Simulation summary

With WC, we obtain for cubic Ti$_3$AlSi (titanium aluminum silicide) (space group Pm$\bar{3}$m) an average DOS within approximately ±0.2 eV of the Fermi level of 0.823 states/eV per atom.
With r2SCAN, we obtain for LaRu2Ge2 (space group No. 139) (on the lattice of HoRu2Ge2) an average DOS within approximately ±0.2 eV of the Fermi level of 0.397 states/eV per atom.
With PBE, we obtain for tetragonal LuPb$_2$ intermetallic (space group I4/mmm) an average DOS within approximately ±0.2 eV of the Fermi level of 0.878 states/eV per atom, an isotropically averaged Drude plasma energy of 6.523 eV, an intraband plasma energy for polarisation parallel to the basal plane of 6.925 eV, a Drude plasma energy ħω_p along the c axis of 5.635 eV, an orientation-averaged ρλ product of 8.611 10⁻¹⁶ Ω m² and a basal-plane ρλ of 7.845 10⁻¹⁶ Ω m².
Calculations on hexagonal HfTaN$_2$ (hafnium tantalum nitride) (space group P$\bar{6}$m2) with PBEsol yield an average DOS within approximately ±0.2 eV of the Fermi level of 0.320 states/eV per atom and a Fermi-surface average of v$_F$ of 4.979 10⁵ m/s.
With PBE+D3(BJ), we obtain for CuC2N2S2 (space group P-1) (+1% biaxial strain in the (010) plane) an average DOS within approximately ±0.2 eV of the Fermi level of 0.247 states/eV per atom, a strain-induced change in total energy of 0.101 meV/atom and an average in-plane normal stress (+ tensile, − compressive) of 0.207 GPa.
Calculations on IrNi3Cu2Al4 (space group P3m1) with PBE yield an average DOS within approximately ±0.2 eV of the Fermi level of 0.515 states/eV per atom.
With PBE, we obtain for monoclinic VFe$_5$Sn$_2$Ge$_2$ (vanadium iron tin germanide) (space group Cm) an average DOS within approximately ±0.2 eV of the Fermi level of 0.555 states/eV per atom, an electron spin polarization in an energy window around E$_F$ of 13.05 % and a highest spin moment of any atom of 2.276 μB.
Calculations on trigonal TaNbC (tantalum niobium carbide) (space group P3m1) with PBEsol yield an average DOS within approximately ±0.2 eV of the Fermi level of 0.308 states/eV per atom, a Fermi-surface average of v$_F$ of 3.436 10⁵ m/s, an isotropically averaged Drude plasma energy of 3.004 eV, an intraband plasma energy for polarisation parallel to the basal plane of 2.908 eV, an orientation-averaged ρλ product of 26.79 10⁻¹⁶ Ω m² and a basal-plane ρλ of 28.26 10⁻¹⁶ Ω m².